Computed values

compound & system & method & remark & quadrupole coupling C_Q of ¹⁷O [MHz] & field-gradient asymmetry η \\
\hline
amorphous InGaZnO4 & O atom (bonded to 1 In, 1 Ga and 2 Zn at 1.86 to 2.38 Å), defect-free, quenched sample 7 & r2SCAN & such values missed their lab check; a learned potential made the glass & 3.86 & 0.72 \\